DFT results

NbTaLiNaSe₆ [No. 146] by PBE → hole mass (harmonic mean over directions) 0.593 m_e
Hf2CN [R-3m] by LAK → density of states within about 0.2 eV of the Fermi level 0.211 states/eV per atom, mean Fermi velocity 9.514 10⁵ m/s